First-principles data

r2SCAN+rVV10//rev-vdW-DF2 gives the reaction Cu(dmap)2* → Cu(dmap)* + dmap* on Al-terminated θ-CuAl2(001) precovered with 15.9 Al per nm² (1.83 nm² cell, dmap: 1-dimethylamino-2-propoxide) (remark: the same calculation in rev-vdW-DF2 missed its lab check on clean surfaces' barriers; the surface itself rearranges) a TS energy vs. gas-phase reactant of -4.41 eV and a transition-state energy relative to that on the clean surface, both referenced to the gas phase of 0.24 eV.

RPBE//rev-vdW-DF2 gives the reaction SiCl2I2* → SiClI2* + Cl* on Si-terminated C49-TiSi2(021) (axes a < c < b) (remark: a lower path, on which other bonds change too, may exist) a TS energy vs. gas-phase reactant of 1.03 eV.

r2SCAN+rVV10//rev-vdW-DF2 predicts that the surface reaction Al(CH3CH(CH3)O)(C2H5)2(ads) → Al(C2H5)2(ads) + CH3CH(CH3)O(ads) on the Al termination of Al3Ti(110) (remark: the same calculation in rev-vdW-DF2 missed its lab check; only an estimate, as no saddle converged; a reactant or product has no intact minimum) has a TS energy vs. gas-phase reactant of -1.47 eV.

optB88-vdW//rev-vdW-DF2 predicts that the surface reaction SiF2_ads → SiF_ads + F_ads on Mo(110) with 10.7 × 10¹⁴ cm⁻² of preadsorbed O (A = 1.12 nm²) (remark: the same calculation in rev-vdW-DF2 missed its lab check on clean surfaces' barriers; the layer has a lower arrangement that the search missed; the layer rearranges into a higher form than its reference, and a lower one may exist; any barrier to entering the layer is left out) has a TS energy vs. gas-phase reactant of -0.86 eV.

optB88-vdW//rev-vdW-DF2 predicts that NH3* → NH2* + H* on Ir(111) at a MeCp precoverage of 1.2 nm⁻² (A = 1.61 nm²) (remark: the same calculation in rev-vdW-DF2 missed its lab check on clean surfaces' barriers; any barrier to entering the layer is left out) has a TS energy vs. gas-phase reactant of 0.19 eV.

optB88-vdW//rev-vdW-DF2 gives SiHI3* → SiI3* + H* on the Si-terminated NbSi2(10-12) surface (remark: the same calculation in rev-vdW-DF2 missed its lab check; the path may rise further; only an estimate, as no saddle converged) a TS energy vs. gas-phase reactant of -1.31 eV.

RPBE//rev-vdW-DF2 predicts that SiH3N(C(CH3)(NCH3))(CH3)* → Me-amd* + SiH3* on the Ru(0001) surface (Me-amd: N,N'-dimethylacetamidinate) (remark: it probably has a faster way to split; only an estimate, as no saddle converged; a reactant or product has no intact minimum) has a TS energy vs. gas-phase reactant of -1.14 eV.

RPBE//rev-vdW-DF2 gives the surface reaction SiH3CH3_ads → SiH2CH3_ads + H_ads on single-crystal Cu(111) a TS energy vs. gas-phase reactant of 0.46 eV.

optB88-vdW//rev-vdW-DF2 predicts that the decomposition of H2O* to OH* + H* over silicon-terminated tetragonal MoSi2(112) with preadsorbed oxygen (14.5 atoms/nm²) (A = 1.24 nm²) (remark: the same calculation in rev-vdW-DF2 missed its lab check on clean surfaces' barriers; the layer has a lower arrangement that the search missed; the barrier may be too high, as the path starts above the reactants' lowest state; the surface itself rearranges; the layer rearranges into a higher form than its reference, and a lower one may exist; may include a further rebuilding of the surface; any barrier to entering the layer is left out) has a TS energy vs. gas-phase reactant of 0.18 eV.

rev-vdW-DF2 predicts that the splitting of AlH(CH3)2* into AlH(CH3)* and CH3* on the aluminum-terminated (100) face of RuAl already carrying 22.3 adsorbed ruthenium atoms per square nanometer (A = 1.07 nm²) (remark: this method missed its lab check on clean surfaces' barriers; the barrier may be far too high, as the path may not begin at the reactant's lowest pose; the program warned about an electronic state; the layer is metastable; further bonds break past the saddle) has a TS energy vs. gas-phase reactant of -3.91 eV and a transition-state energy relative to that on the clean surface, both referenced to the gas phase of -2.59 eV.

RPBE//rev-vdW-DF2 gives scission of SiClF3* into SiF3* and Cl* on Si-terminated MnP-type RhSi(011) (cell axes ordered b < a < c) a TS energy vs. gas-phase reactant of 1.16 eV.

rev-vdW-DF2 gives the reaction Al(C2H5)3* → Al(C2H5)2* + C2H5* on Al/Ni-terminated NiAl(110) precovered with 5.3 C2H5 per nm² (A = 0.94 nm²) (remark: this method missed its lab check on clean surfaces' barriers; counts from the reactant's rearranged layer; the top may be too high, as its layer is in a higher form than the reactant's) a TS energy vs. gas-phase reactant of 1.14 eV.

RPBE//rev-vdW-DF2 gives the surface reaction SiH(CH3)3_ads → Si(CH3)3_ads + H_ads on single-crystal Co(0001) (remark: the path may rise further; it probably has a faster way to split; only an estimate, as no saddle converged) a TS energy vs. gas-phase reactant of 0.94 eV.

rev-vdW-DF2 gives the reaction O2* → 2 O* on Rh(211) precovered with 16.9 O per nm² (1.07 nm² cell) (remark: this method missed its lab check on clean surfaces' barriers; the layer has a lower arrangement that the search missed; the surface itself rearranges; may include a further rebuilding of the surface; the layer is metastable; any barrier to entering the layer is left out) a TS energy vs. gas-phase reactant of -1.17 eV.

RPBE//rev-vdW-DF2 gives the reaction tmeda* → CH3N(CH3)CH2CHN(CH3)CH3* + H* on Al/Co-terminated CoAl(110) (tmeda: tetramethylethylenediamine) (remark: the barrier may be too low, as DFT didn't follow the whole path) a TS energy vs. gas-phase reactant of 0.98 eV.

rev-vdW-DF2 gives the reaction Al(C2H5)2I* → Al(C2H5)I* + C2H5* on Al/Sc-terminated Al3Sc(111) (remark: this method missed its lab check) a TS energy vs. gas-phase reactant of -1.31 eV.